Relaxed structures from a DFT study of these cases:
- N on O's site with added H near the interface of amorphous SiO2 on amorphous InGaZnO4
- N on O's site near the interface of amorphous SiO2 on amorphous InGaZnO4

They can include metastable forms and reference structures, such as a clean host or a free molecule. Learned potentials proposed many of the starting structures, and made any amorphous part.

A periodic cell (Ga20In20NO149Si35Zn20, charge +1), relaxed in r2SCAN:
245
Lattice="11 0 0 0 11 0 0 0 26.3236" pbc="T T T"
O 6.887 4.543 -0.002
Si 9.336 10.085 0.115
O 4.755 10.279 0.086
O 7.642 9.959 0.185
O 6.731 1.89 0.415
O 9.774 0.55 0.49
O 1.563 7.465 0.517
Zn 8.85 2.151 0.604
O 4.655 3.746 0.581
Zn 0.452 5.782 0.581
Ga 6.297 0.15 0.723
O 2.176 2.498 0.731
O 2.101 10.409 0.813
In 5.408 5.796 0.919
O 9.544 6.03 0.983
O 6.614 7.491 1.168
O 10.018 9.031 1.179
In 8.614 7.581 1.862
Ga 0.943 8.719 1.883
Zn 3.026 3.867 1.965
In 1.913 0.996 2.19
O 9.063 3.249 2.179
O 1.077 4.722 2.195
O 6.081 10.792 2.496
O 4.317 5.411 2.684
Zn 4.651 9.367 2.676
O 2.753 8.451 2.828
Ga 10.708 3.599 2.863
O 0.012 7.463 3.079
O 0.765 10.235 3.14
O 6.015 2.853 3.179
O 0.471 2.005 3.327
O 3.541 10.924 3.315
O 3.163 2.539 3.45
Zn 7.87 2.504 3.452
O 8.174 8.544 3.657
Ga 5.562 4.521 3.795
Zn 3.698 6.994 3.75
Zn 7.442 10.29 3.831
O 7.03 5.627 3.928
Zn 0.849 5.889 3.868
In 5.045 1.211 4
Ga 2.287 9.828 4.141
O 8.577 0.848 4.204
O 5.159 8.24 4.28
O 10.382 4.509 4.519
In 10.676 0.563 4.634
In 9.972 8.134 4.757
O 2.435 6.148 4.949
Zn 6.851 7.407 4.874
Ga 2.579 2.217 5.178
O 6.22 10.907 5.277
O 1.794 0.553 5.383
In 8.408 4.937 5.397
O 4.777 4.594 5.462
O 7.298 3.145 5.595
O 2.647 9.006 5.719
O 10.55 9.801 5.735
O 4.285 1.892 5.929
O 8.597 6.959 5.856
Zn 5.072 9.316 5.987
O 0.191 6.998 6.119
In 7.853 1.174 6.33
N 10.054 1.833 6.312
O 1.88 3.563 6.288
Zn 10.875 3.632 6.315
Ga 3.174 4.987 6.314
Ga 1.898 7.504 6.459
Ga 5.649 3.512 6.742
O 6.229 7.944 6.968
In 2.033 10.503 7.234
O 9.455 4.785 7.307
O 3.001 6.421 7.454
Ga 10.004 6.633 7.52
O 6.157 1.837 7.642
Zn 10.015 9.825 7.595
O 4.272 10.155 7.569
O 8.14 10.52 7.551
Ga 4.524 0.975 7.685
O 6.587 4.925 7.672
O 4.002 3.922 7.902
Ga 7.513 8.831 7.933
O 2.757 1.264 8.226
O 1.521 8.713 8.235
O 0.238 0.159 8.258
Zn 10.29 1.754 8.339
O 9.225 8.138 8.299
Zn 5.669 6.62 8.385
O 8.498 2.282 8.546
Ga 2.395 3.041 8.455
Ga 7.956 4.079 8.627
O 0.56 3.266 8.778
O 0.367 6.18 8.792
Ga 6.828 1.47 9.447
In 2.284 6.977 9.402
O 4.344 7.641 9.491
O 6.851 9.072 9.65
O 5.05 0.71 9.707
Ga 10.776 4.701 9.679
Zn 4.842 4.13 9.844
In 4.774 9.611 9.775
O 6.621 3.309 9.946
O 8.942 4.957 9.94
Zn 0.953 9.607 9.987
O 3.145 3.051 10.242
O 6.269 6.111 10.431
O 3.474 5.574 10.58
O 2.835 10.132 10.73
O 10.351 10.406 10.695
O 7.698 0.703 10.888
In 8.408 9.612 10.912
In 3.153 1.138 10.962
O 1.397 8.009 11.107
Ga 7.922 5.892 11.228
O 0.545 4.992 11.335
Ga 4.767 6.741 11.33
O 9.788 2.564 11.382
Zn 2.372 4.272 11.533
O 8.969 7.347 11.657
Ga 10.597 0.936 11.76
In 7.763 2.703 11.818
O 1.287 1.636 11.939
O 4.76 8.52 12.037
O 5.731 2.526 12.36
In 0.16 6.909 12.371
Zn 10.597 3.851 12.624
O 7.612 4.682 12.588
In 2.705 8.951 12.749
O 7.587 9.482 12.828
O 3.612 1.12 13.04
O 4.565 5.732 13.075
O 9.921 0.047 13.288
O 2.191 6.882 13.402
Si 5.113 1.541 13.53
O 2.448 4.179 13.461
Ga 5.758 9.207 13.533
O 5.934 0.14 13.648
O 10.233 5.515 13.645
Zn 8.522 7.91 13.572
Zn 7.912 0.229 13.666
O 10.422 8.416 13.672
O 1.369 10.215 13.729
In 5.96 4.247 13.897
Si 3.114 5.631 13.904
In 1.902 2.026 13.981
O 8.222 2.111 13.985
O 10.851 2.679 14.135
Si 10.831 9.925 14.096
O 6.637 7.758 14.386
O 4.075 9.226 14.508
O 5.099 2.551 14.768
Si 9.456 2.566 14.969
Si 9.753 5.471 15.192
O 8.652 6.674 15.4
O 9.07 4.046 15.512
O 6.363 5.309 15.541
O 3.428 5.649 15.487
Si 6.995 6.748 15.624
O 10.335 10.087 15.641
O 2.13 2.041 15.953
O 0.029 5.691 16.138
Si 4.044 9.702 16.083
O 9.692 1.577 16.216
O 5.373 10.601 16.269
O 2.731 10.535 16.491
O 7.884 10.768 16.473
Si 9.485 0.03 16.64
Si 3.591 5.118 17.018
O 6.638 7.43 17.038
Si 2.47 1.023 17.13
O 4.404 3.745 17.062
O 4.202 8.467 17.098
Si 6.5 0.19 17.246
O 6.311 1.791 17.385
O 2.09 4.944 17.624
Si 0.575 5.508 17.639
Si 4.966 2.532 17.941
Si 5.248 7.512 17.878
O 3.789 1.423 18.003
O 4.451 6.118 17.968
O 1.256 0.975 18.193
O 9.94 10.761 18.154
O 0.563 6.993 18.29
O 10.587 4.537 18.486
O 6.443 10.543 18.73
Si 10.92 0.717 19.033
O 10.057 2.064 19.291
O 5.725 8.083 19.325
O 5.364 3.092 19.416
O 2.597 8.095 19.618
Si 1.147 7.375 19.733
Si 10.339 3.573 19.763
Si 5.854 9.609 19.905
O 4.329 9.964 20.341
O 0.296 0.028 20.434
O 3.128 4.016 20.416
O 0.156 8.394 20.505
O 1.328 6.02 20.585
O 0.661 3.5 20.679
Si 4.708 3.854 20.663
O 9.122 4.126 20.707
O 5.272 5.365 20.867
Si 3.325 8.821 20.879
Si 1.779 4.563 21.088
Si 0.604 9.728 21.325
O 6.719 9.77 21.255
O 2.17 9.573 21.725
O 4.055 7.66 21.763
O 4.96 3.017 22.025
Si 5.022 6.404 22.08
Si 8.829 3.964 22.289
O 6.489 6.955 22.439
O 7.541 3.035 22.541
O 1.94 4.682 22.687
O 10.81 9.846 22.705
Si 6.736 10.362 22.781
O 6.063 0.832 22.865
O 8.908 8.038 22.875
Si 6.105 2.429 22.993
O 10.166 3.412 23.011
O 8.549 5.402 23.061
O 8.312 10.6 23.122
Si 7.859 6.881 23.244
O 4.386 5.555 23.34
Si 9.434 9.486 23.419
O 6.057 9.372 23.843
Si 2.934 5.04 23.891
O 5.776 2.877 24.523
Si 10.581 3.416 24.581
O 2.359 6.326 24.716
O 0.75 2.329 24.828
O 2.983 3.683 24.796
O 7.577 6.926 24.855
O 9.727 9.451 25.002
O 3.005 0.905 25.14
O 2.842 9.069 25.076
O 10.914 4.905 25.184
O 9.142 3.146 25.328
Si 2.261 2.355 25.432
In 8.714 5.248 25.617
In 6.173 8.449 25.632
Si 2.756 7.553 25.696
Si 3.158 10.454 25.9
Si 5.955 3.205 26.093
O 4.31 7.26 26.175

A periodic cell (Ga20In20NO149Si35Zn20, charge +1), relaxed in r2SCAN:
245
Lattice="11 0 0 0 11 0 0 0 26.3236" pbc="T T T"
Si 9.276 10.103 0.107
O 4.686 10.289 0.091
O 7.583 9.981 0.178
O 6.686 1.909 0.399
O 9.717 0.56 0.513
O 1.49 7.474 0.482
Zn 8.806 2.17 0.597
O 4.604 3.763 0.563
Zn 0.418 5.772 0.567
Ga 6.23 0.176 0.699
O 2.123 2.53 0.735
O 2.026 10.432 0.829
In 5.346 5.808 0.901
O 9.514 6.05 0.973
O 6.566 7.496 1.144
O 9.959 9.037 1.161
Ga 0.835 8.713 1.832
In 8.56 7.566 1.875
Zn 2.972 3.89 1.988
O 9.01 3.326 2.127
In 1.865 1.032 2.197
O 1.039 4.765 2.204
O 5.982 10.845 2.474
Zn 4.606 9.402 2.642
O 4.266 5.421 2.672
O 2.706 8.421 2.744
Ga 10.644 3.666 2.848
O 5.919 2.877 3.143
O 10.934 7.517 3.1
O 0.678 10.213 3.182
O 0.368 2.033 3.288
Zn 7.79 2.633 3.404
O 3.436 10.927 3.359
O 3.063 2.518 3.451
O 8.112 8.61 3.604
Zn 3.666 6.994 3.733
Zn 7.422 10.376 3.728
Ga 5.543 4.556 3.785
O 6.982 5.707 3.88
Zn 0.776 5.945 3.909
In 4.941 1.256 4.013
Ga 2.243 9.708 4.042
O 8.529 0.968 4.105
O 5.083 8.29 4.258
In 10.562 0.571 4.516
O 10.312 4.577 4.485
Zn 6.817 7.499 4.834
In 9.909 8.277 4.765
O 2.379 6.239 4.957
Ga 2.419 2.23 5.192
O 6.217 10.947 5.226
O 4.728 4.581 5.424
In 8.373 5.026 5.369
O 7.245 3.249 5.521
O 1.42 0.719 5.573
O 2.542 9.124 5.698
O 8.563 7.044 5.812
O 9.872 10.071 5.752
O 4.076 1.738 5.924
Zn 5.046 9.404 5.947
O 1.717 3.684 6.09
O 0.184 7.246 6.124
In 7.778 1.18 6.188
Zn 10.763 3.679 6.33
Ga 3.091 4.973 6.254
Ga 1.942 7.581 6.527
Ga 5.658 3.609 6.763
N 9.7 2.068 6.86
O 6.203 8.051 6.921
O 9.454 4.964 7.283
In 2.062 10.565 7.29
O 3.162 6.459 7.399
O 6.153 1.912 7.532
Ga 9.991 6.796 7.492
O 4.232 10.183 7.541
Ga 4.538 1 7.706
O 3.952 3.961 7.746
O 6.585 4.993 7.669
Zn 9.844 10.142 7.695
O 7.824 10.775 7.893
Zn 5.336 6.565 8.034
Ga 7.429 8.874 8.019
O 8.875 2.442 8.165
O 9.195 8.324 8.228
O 1.698 8.661 8.2
O 2.804 1.331 8.44
Zn 10.822 1.77 8.533
Ga 8.032 4.13 8.537
O 0.365 10.965 8.498
Ga 2.637 3.16 8.698
O 0.363 6.293 8.753
O 0.802 3.403 8.912
Ga 7.017 1.113 9.241
In 2.311 7.018 9.417
O 4.463 7.528 9.493
O 5.182 0.612 9.616
Ga 10.812 4.819 9.659
O 7.007 3.003 9.791
O 6.865 8.899 9.767
In 4.82 9.523 9.82
O 8.969 4.975 9.909
Zn 0.963 9.597 9.983
O 3.466 3.102 10.416
Zn 5.342 3.757 10.542
O 6.156 5.614 10.711
O 3.225 5.722 10.738
O 2.933 10.071 10.74
O 7.819 0.523 10.798
In 3.177 1.089 10.905
O 10.368 10.24 10.864
In 8.446 9.454 11.023
O 1.398 8.029 11.146
O 9.865 2.436 11.32
Ga 7.928 5.734 11.294
Ga 4.734 6.625 11.334
O 0.503 4.978 11.357
Zn 2.345 4.261 11.578
O 8.876 7.252 11.708
Ga 10.639 0.817 11.806
In 7.854 2.43 11.769
O 1.331 1.565 11.878
O 4.807 8.414 12.039
O 5.754 2.495 12.179
In 0.256 6.867 12.436
Zn 10.471 3.83 12.572
O 7.804 4.436 12.61
In 2.741 8.9 12.743
O 3.633 1.148 12.99
O 7.641 9.418 12.964
O 4.605 5.603 13.117
O 9.966 0.029 13.395
Si 5.152 1.532 13.417
O 2.25 6.837 13.446
O 5.95 0.12 13.511
O 2.436 4.137 13.504
Ga 5.796 9.135 13.525
Zn 8.556 7.807 13.638
O 10.243 5.492 13.66
O 10.447 8.367 13.687
O 1.409 10.156 13.751
Zn 7.925 0.125 13.871
In 1.913 2.009 13.943
In 6.122 4.214 13.92
Si 3.155 5.563 13.939
O 8.241 2.025 14.001
O 10.862 2.657 14.071
Si 10.873 9.866 14.134
O 6.625 7.663 14.431
O 4.118 9.198 14.49
O 5.232 2.519 14.664
Si 9.498 2.506 14.944
Si 9.784 5.414 15.206
O 8.68 6.616 15.439
O 9.107 3.981 15.51
O 3.447 5.625 15.524
O 6.416 5.236 15.61
Si 7.021 6.687 15.675
O 10.384 9.991 15.693
O 2.15 1.97 15.92
O 0.071 5.636 16.134
Si 4.088 9.665 16.064
O 9.78 1.519 16.187
O 5.412 10.583 16.219
O 7.915 10.772 16.414
O 2.769 10.475 16.495
Si 9.531 10.985 16.636
Si 3.608 5.084 17.042
Si 2.483 0.969 17.109
O 4.407 3.7 17.05
O 6.689 7.368 17.095
O 4.272 8.434 17.081
Si 6.524 0.166 17.217
O 6.32 1.761 17.391
Si 0.595 5.487 17.644
O 2.108 4.918 17.66
Si 4.967 2.495 17.941
Si 5.279 7.47 17.897
O 3.793 1.381 17.994
O 4.472 6.081 17.992
O 1.258 0.915 18.166
O 9.918 10.744 18.172
O 0.569 6.984 18.268
O 10.586 4.537 18.488
O 6.469 10.487 18.687
Si 10.924 0.702 19.024
O 10.072 2.058 19.265
O 5.73 8.055 19.348
O 5.348 3.069 19.416
O 2.592 8.096 19.595
Si 1.142 7.378 19.713
Si 10.332 3.565 19.754
Si 5.859 9.594 19.887
O 4.33 9.958 20.308
O 0.292 0.035 20.439
O 3.112 4.02 20.399
O 0.153 8.4 20.484
O 1.317 6.025 20.571
O 0.646 3.501 20.681
Si 4.689 3.846 20.654
O 9.1 4.105 20.687
O 5.263 5.351 20.868
Si 3.322 8.822 20.854
Si 1.765 4.567 21.074
O 6.71 9.784 21.241
Si 0.601 9.726 21.317
O 4.038 7.656 21.744
O 2.17 9.575 21.705
O 4.92 3.009 22.019
Si 5.005 6.402 22.069
Si 8.8 3.969 22.27
O 6.466 6.967 22.429
O 7.504 3.053 22.529
O 1.922 4.689 22.672
O 10.807 9.832 22.701
Si 6.726 10.375 22.767
O 6.046 0.84 22.863
O 8.886 8.051 22.867
Si 6.074 2.438 22.985
O 10.132 3.413 22.999
O 8.53 5.414 23.027
O 8.305 10.618 23.092
Si 7.84 6.889 23.228
O 4.364 5.564 23.336
Si 9.417 9.499 23.405
O 6.05 9.386 23.834
Si 2.906 5.054 23.88
O 5.736 2.892 24.511
Si 10.535 3.423 24.57
O 2.321 6.345 24.69
O 0.704 2.34 24.83
O 2.937 3.701 24.793
O 7.554 6.93 24.839
O 9.684 9.484 24.993
O 2.769 9.094 25.079
O 2.951 0.924 25.156
O 10.87 4.912 25.174
O 9.094 3.155 25.311
Si 2.213 2.379 25.436
In 8.673 5.255 25.619
In 6.142 8.451 25.615
Si 2.7 7.57 25.679
Si 3.089 10.472 25.911
Si 5.908 3.224 26.08
O 4.254 7.283 26.161
O 6.84 4.562 26.312

A periodic cell (Ga20In20NO149Si35Zn20, charge +2, net moment 1 μB), relaxed in r2SCAN:
245
Lattice="11 0 0 0 11 0 0 0 26.3236" pbc="T T T"
Si 9.267 10.12 0.12
O 4.669 10.293 0.105
O 7.574 9.995 0.183
O 6.684 1.927 0.416
O 1.482 7.479 0.483
O 9.702 0.566 0.579
Zn 8.812 2.19 0.597
O 4.607 3.778 0.566
Zn 0.412 5.775 0.564
Ga 6.218 0.192 0.683
O 2.128 2.55 0.729
O 2.004 10.433 0.825
In 5.346 5.823 0.887
O 9.507 6.054 0.975
O 6.554 7.517 1.157
O 9.942 9.037 1.166
Ga 0.81 8.711 1.82
In 8.547 7.564 1.882
Zn 2.979 3.906 1.976
O 9.016 3.35 2.139
In 1.85 1.044 2.171
O 1.04 4.784 2.221
O 5.956 10.873 2.464
Zn 4.588 9.414 2.613
O 4.279 5.435 2.676
O 2.697 8.423 2.736
Ga 10.651 3.682 2.86
O 10.915 7.525 3.113
O 5.92 2.903 3.184
O 0.657 10.201 3.196
O 0.357 2.031 3.261
O 3.402 10.943 3.343
Zn 7.786 2.635 3.375
O 3.05 2.544 3.455
O 8.104 8.619 3.625
Zn 3.669 7.003 3.718
Zn 7.382 10.374 3.697
Ga 5.553 4.592 3.798
O 6.999 5.736 3.906
Zn 0.779 5.964 3.917
In 4.9 1.275 3.986
Ga 2.237 9.698 4.026
O 8.501 0.973 4.115
O 5.066 8.313 4.259
In 10.548 0.57 4.475
O 10.345 4.548 4.535
In 9.907 8.331 4.768
Zn 6.809 7.521 4.858
O 2.382 6.283 4.966
Ga 2.405 2.27 5.191
O 6.158 10.939 5.201
O 4.747 4.635 5.446
In 8.413 5.037 5.351
O 1.344 0.818 5.614
O 7.266 3.276 5.567
O 2.509 9.212 5.721
O 8.596 7.053 5.845
O 9.857 10.126 5.788
O 4.058 1.754 5.918
Zn 4.976 9.404 5.951
In 7.671 1.139 6.142
O 1.752 3.726 6.132
O 0.184 7.3 6.118
Ga 3.105 5.04 6.268
Zn 10.847 3.702 6.456
Ga 1.928 7.655 6.528
Ga 5.664 3.648 6.78
N 9.523 2.208 6.87
O 6.208 8.074 6.91
O 9.454 4.968 7.317
In 1.966 10.679 7.322
O 3.134 6.537 7.408
O 6.136 1.932 7.537
Ga 9.961 6.851 7.459
O 4.206 10.198 7.56
Ga 4.515 1.012 7.679
O 6.596 5.012 7.713
Zn 9.841 10.217 7.741
O 3.955 4.019 7.762
O 7.797 10.817 7.887
Zn 5.366 6.589 8.045
Ga 7.425 8.905 8.015
O 9.065 2.423 8.172
O 9.194 8.383 8.233
O 1.642 8.773 8.225
O 2.808 1.364 8.447
O 0.263 0.18 8.556
Ga 8.052 4.166 8.562
Ga 2.617 3.193 8.676
O 0.362 6.381 8.723
O 0.774 3.442 8.888
Ga 6.972 1.087 9.242
Zn 10.673 1.827 9.372
In 2.321 7.082 9.413
O 4.482 7.535 9.488
O 5.16 0.63 9.627
Ga 10.849 4.911 9.621
O 7.067 2.984 9.763
O 6.86 8.928 9.761
In 4.807 9.534 9.8
O 9.008 4.958 9.937
Zn 0.944 9.622 9.993
O 3.473 3.122 10.399
Zn 5.371 3.74 10.526
O 6.176 5.595 10.729
O 3.219 5.759 10.728
O 2.932 10.08 10.742
O 7.823 0.501 10.769
In 3.209 1.102 10.886
O 10.38 10.221 10.936
In 8.439 9.438 11.049
O 9.935 2.294 11.202
O 1.399 8.037 11.154
O 0.514 4.974 11.336
Ga 7.949 5.721 11.309
Ga 4.747 6.62 11.331
Zn 2.375 4.289 11.567
O 8.871 7.25 11.715
In 7.885 2.363 11.764
O 1.356 1.548 11.874
Ga 10.715 0.721 11.984
O 4.817 8.405 12.031
O 5.779 2.479 12.149
Zn 10.473 3.824 12.508
In 0.299 6.857 12.462
O 7.874 4.37 12.579
In 2.76 8.907 12.739
O 3.649 1.151 12.974
O 7.653 9.407 12.997
O 4.627 5.581 13.104
Si 5.173 1.52 13.396
O 2.284 6.838 13.444
O 5.957 0.106 13.495
O 2.444 4.148 13.494
Ga 5.805 9.105 13.523
O 9.947 10.963 13.498
O 10.271 5.464 13.642
Zn 8.565 7.787 13.651
O 10.464 8.312 13.742
O 1.395 10.134 13.743
In 1.967 2.05 13.946
O 10.854 2.591 13.948
In 6.157 4.195 13.896
Si 3.186 5.564 13.941
Zn 7.891 0.078 14.014
O 8.261 1.99 13.954
Si 10.89 9.803 14.207
O 6.624 7.616 14.415
O 4.13 9.191 14.482
O 5.253 2.511 14.639
Si 9.525 2.471 14.894
Si 9.81 5.392 15.191
O 8.69 6.578 15.42
O 9.156 3.942 15.47
O 3.473 5.621 15.521
O 6.445 5.19 15.597
Si 7.03 6.65 15.666
O 10.425 9.931 15.769
O 2.125 1.974 15.923
O 9.834 1.486 16.128
O 0.088 5.63 16.121
Si 4.103 9.664 16.058
O 5.435 10.578 16.2
O 7.932 10.795 16.36
O 2.784 10.482 16.471
Si 9.556 10.976 16.642
O 4.411 3.694 17.043
Si 3.618 5.081 17.046
Si 2.478 0.964 17.107
O 6.698 7.341 17.077
O 4.293 8.436 17.074
Si 6.537 0.167 17.206
O 6.321 1.757 17.386
Si 0.606 5.501 17.64
O 2.115 4.921 17.651
Si 4.967 2.492 17.944
Si 5.295 7.465 17.893
O 3.79 1.38 17.985
O 4.484 6.079 17.99
O 1.246 0.887 18.152
O 0.588 7.004 18.248
O 9.879 10.779 18.194
O 10.587 4.565 18.485
O 6.509 10.472 18.664
Si 10.916 0.721 19.034
O 10.083 2.089 19.253
O 5.759 8.054 19.336
O 5.348 3.069 19.416
O 2.609 8.112 19.577
Si 1.157 7.399 19.697
Si 10.335 3.594 19.755
Si 5.885 9.593 19.875
O 4.355 9.966 20.278
O 0.283 0.06 20.45
O 3.118 4.036 20.392
O 0.169 8.424 20.465
O 1.328 6.045 20.554
O 0.65 3.524 20.678
Si 4.693 3.856 20.653
O 9.104 4.13 20.689
Si 3.338 8.839 20.835
O 5.273 5.36 20.866
Si 1.773 4.589 21.066
O 6.727 9.792 21.233
Si 0.613 9.743 21.312
O 4.052 7.674 21.729
O 2.188 9.601 21.682
O 4.92 3.023 22.021
Si 5.014 6.418 22.062
Si 8.803 3.989 22.272
O 6.475 6.982 22.425
O 7.504 3.078 22.531
O 1.928 4.712 22.664
O 10.829 9.831 22.704
O 6.059 0.854 22.848
Si 6.742 10.391 22.757
O 8.897 8.068 22.89
Si 6.078 2.451 22.982
O 10.134 3.428 22.999
O 8.536 5.431 23.045
O 8.322 10.636 23.08
Si 7.844 6.908 23.234
O 4.369 5.586 23.333
Si 9.433 9.521 23.408
O 6.065 9.41 23.834
Si 2.913 5.067 23.872
O 5.739 2.892 24.514
Si 10.537 3.432 24.568
O 2.322 6.346 24.698
O 0.704 2.348 24.832
O 2.944 3.709 24.782
O 7.546 6.945 24.846
O 9.694 9.535 25.001
O 2.758 9.1 25.078
O 2.947 0.932 25.161
O 10.87 4.919 25.177
O 9.096 3.162 25.312
Si 2.216 2.393 25.427
In 8.674 5.268 25.606
In 6.14 8.463 25.608
Si 2.694 7.577 25.678
Si 3.074 10.476 25.909
Si 5.91 3.238 26.078
O 4.249 7.301 26.167
O 6.842 4.575 26.311

A periodic cell (Ga20In20NO149Si35Zn20, charge +2, net moment 1 μB), relaxed in r2SCAN:
245
Lattice="11 0 0 0 11 0 0 0 26.3236" pbc="T T T"
O 7.628 9.947 0.121
Si 9.303 10.046 0.113
O 6.738 1.929 0.444
O 1.463 7.523 0.479
Ga 6.327 0.176 0.589
O 9.737 0.493 0.566
O 2.296 2.565 0.631
O 4.656 3.802 0.557
Zn 0.427 5.679 0.572
Zn 8.889 2.159 0.668
In 5.348 5.828 0.849
O 2.648 10.545 0.829
O 9.521 5.979 0.959
O 6.589 7.473 1.079
O 9.893 8.944 1.194
In 8.502 7.428 1.907
Ga 0.661 8.523 1.875
Zn 3.002 3.959 1.969
Zn 4.119 9.637 1.955
In 2.079 1.102 2.093
O 1.046 4.69 2.201
O 8.961 3.163 2.3
O 5.752 10.676 2.262
O 4.359 5.467 2.693
O 2.865 8.357 2.746
O 0.408 1.857 2.937
Ga 10.641 3.544 2.935
O 0.832 10.045 3.022
O 5.969 2.922 3.11
O 10.905 7.379 3.142
O 3.422 10.986 3.424
O 3.101 2.605 3.461
Zn 7.752 2.398 3.611
O 8.08 8.47 3.644
Zn 6.731 9.802 3.743
Ga 5.585 4.552 3.813
Zn 3.873 7.056 3.774
In 5.008 1.278 3.896
Zn 0.88 5.86 3.923
O 7.045 5.658 3.991
Ga 2.361 9.629 4.023
In 10.773 0.411 4.273
O 10.471 4.559 4.527
O 5.266 8.383 4.518
O 6.94 0.573 4.585
O 9.523 2.075 4.659
In 9.854 8.173 4.776
O 2.482 6.257 4.937
Zn 6.821 7.301 5.117
Ga 2.551 2.208 5.206
In 8.521 4.885 5.361
O 1.482 0.73 5.468
O 4.726 4.555 5.463
O 10.12 10.017 5.609
O 7.209 3.252 5.655
O 2.54 9.1 5.736
O 4.208 1.639 5.852
O 8.601 6.916 5.919
N 9.691 2.091 6.033
O 0.145 7.143 6.111
O 1.883 3.595 6.305
Ga 3.138 5.052 6.296
Zn 4.691 8.894 6.291
In 7.752 1.266 6.486
Zn 10.896 3.575 6.634
Ga 1.825 7.595 6.576
Ga 5.649 3.628 6.815
O 6.186 7.819 7.114
In 1.801 10.616 7.266
O 9.447 4.814 7.363
O 2.996 6.481 7.454
Ga 9.948 6.704 7.5
O 7.864 10.512 7.548
O 6.027 1.884 7.647
Zn 9.806 10.048 7.571
Ga 4.448 0.921 7.676
O 4.24 10.1 7.654
O 6.582 4.944 7.791
O 3.978 3.942 7.913
Ga 7.436 8.797 8.045
O 2.698 1.274 8.191
O 1.538 8.737 8.207
O 9.205 8.238 8.262
O 0.094 0.143 8.443
O 8.458 2.226 8.508
Ga 2.376 3.054 8.454
Zn 5.707 6.556 8.591
O 0.503 3.281 8.717
Ga 7.95 4.036 8.68
O 0.365 6.245 8.739
Zn 10.189 1.677 9.26
In 2.296 6.993 9.441
Ga 6.735 1.467 9.451
Ga 10.774 4.777 9.613
O 4.335 7.622 9.559
O 4.977 0.702 9.707
O 6.822 9.019 9.767
Zn 4.812 4.075 9.897
In 4.746 9.596 9.869
O 6.597 3.287 9.982
O 8.953 4.89 9.992
Zn 0.868 9.612 9.991
O 3.087 3.018 10.244
O 6.285 6.091 10.544
O 3.483 5.538 10.602
O 7.64 0.659 10.829
O 2.798 10.113 10.773
O 10.319 10.353 10.899
In 3.129 1.117 11.015
In 8.36 9.623 11.034
O 1.362 7.984 11.105
O 9.81 2.342 11.267
O 0.532 4.957 11.287
Ga 7.94 5.811 11.311
Ga 4.759 6.702 11.41
Zn 2.357 4.262 11.55
O 8.971 7.281 11.717
In 7.745 2.549 11.861
Ga 10.648 0.81 12.031
O 1.288 1.621 12.008
O 4.749 8.499 12.064
O 5.695 2.463 12.368
In 0.152 6.878 12.392
Zn 10.573 3.779 12.514
O 7.659 4.537 12.614
In 2.688 8.933 12.762
O 7.6 9.449 12.957
O 3.587 1.062 13.083
O 4.576 5.683 13.105
O 2.206 6.849 13.389
O 2.446 4.162 13.477
O 9.888 10.969 13.511
Si 5.093 1.488 13.555
O 10.26 5.426 13.622
Zn 8.521 7.846 13.619
Ga 5.75 9.15 13.569
O 5.919 0.092 13.657
O 10.432 8.325 13.772
O 1.342 10.156 13.759
In 5.965 4.158 13.916
Si 3.122 5.611 13.928
Zn 7.869 0.121 14.019
O 8.217 2.049 14.002
In 1.941 2.068 14.04
O 10.824 2.608 14.024
Si 10.843 9.82 14.228
O 6.587 7.65 14.382
O 4.062 9.18 14.521
O 5.063 2.488 14.797
Si 9.48 2.516 14.946
Si 9.777 5.418 15.17
O 8.64 6.594 15.362
O 9.126 3.985 15.522
O 3.427 5.635 15.508
O 6.374 5.208 15.564
Si 6.983 6.657 15.62
O 10.407 9.969 15.794
O 2.045 2.02 16.017
O 0.042 5.694 16.114
Si 4.053 9.678 16.085
O 9.786 1.524 16.177
O 5.39 10.579 16.233
O 7.909 10.808 16.338
O 2.743 10.516 16.484
Si 9.524 0.006 16.663
Si 3.584 5.105 17.043
O 6.657 7.358 17.031
O 4.379 3.723 17.086
O 4.245 8.458 17.107
Si 6.521 0.185 17.188
Si 2.45 0.982 17.159
O 6.306 1.774 17.367
O 2.077 4.944 17.634
Si 0.578 5.552 17.626
Si 4.957 2.504 17.945
Si 5.276 7.483 17.88
O 3.782 1.391 18.007
O 4.45 6.106 17.983
O 1.248 0.859 18.232
O 0.613 7.06 18.225
O 9.841 10.81 18.218
O 10.562 4.629 18.496
O 6.552 10.49 18.64
Si 10.889 0.73 19.07
O 10.099 2.127 19.263
O 5.782 8.067 19.313
O 5.371 3.047 19.423
O 2.661 8.191 19.541
Si 1.228 7.44 19.659
Si 10.329 3.638 19.754
Si 5.951 9.604 19.849
O 4.441 10.008 20.295
O 3.116 3.926 20.409
O 0.218 0.065 20.496
O 1.466 6.068 20.465
O 0.238 8.425 20.475
O 0.63 3.602 20.696
Si 4.699 3.814 20.661
O 9.089 4.135 20.701
O 5.214 5.346 20.838
Si 3.395 8.892 20.812
Si 1.812 4.613 21.039
O 6.854 9.808 21.165
Si 0.656 9.753 21.32
O 2.245 9.667 21.648
O 4.103 7.712 21.697
O 4.965 3.002 22.037
Si 5.049 6.439 22.014
Si 8.826 3.964 22.284
O 6.557 6.925 22.304
O 7.535 3.051 22.566
O 1.968 4.819 22.631
O 10.918 9.783 22.742
Si 6.841 10.355 22.705
O 6.127 0.806 22.85
O 8.965 8.034 22.857
Si 6.113 2.406 22.995
O 10.15 3.392 23.012
O 8.58 5.405 23.068
O 8.409 10.604 23.088
Si 7.882 6.895 23.182
O 4.421 5.666 23.332
Si 9.508 9.472 23.413
O 6.179 9.279 23.689
Si 2.956 5.15 23.841
O 5.762 2.821 24.534
Si 10.586 3.419 24.572
O 3.013 3.776 24.715
O 2.361 6.402 24.707
O 0.785 2.367 24.799
O 7.563 6.932 24.788
O 3.022 0.99 24.951
O 2.761 9.152 25.007
O 9.767 9.445 25.01
O 10.918 4.926 25.14
Si 2.314 2.44 25.333
O 9.186 3.134 25.378
In 8.705 5.257 25.545
In 6.208 8.455 25.532
Si 2.692 7.648 25.679
Si 3.306 10.555 25.658
O 4.927 10.344 25.975
Si 5.963 3.23 26.082
O 4.227 7.409 26.239
O 6.878 4.579 26.257
